Simulation summary

With r2SCAN+D3(BJ), we obtain for In2Y2Se5S (space group Cm) (uniaxial strain ε = -1.5% along [001]) (remark: without LO-TO splitting) a highest zone-center phonon of 289 cm-1.

With DFT-LDA, we obtain for Ga3Rh2IrSc3 (space group P-62m) (remark: doubtful: it includes the strain energy of another functional's geometry) a formation energy of -0.9 eV/atom.

With HSE06 hybrid DFT, we obtain for GaAlCO (space group Pmm2) a volume of 12 Å³/atom.

Calculations on OsWV4 (space group Cmmm) with r2SCAN meta-GGA yield a volume of 14 Å³/atom.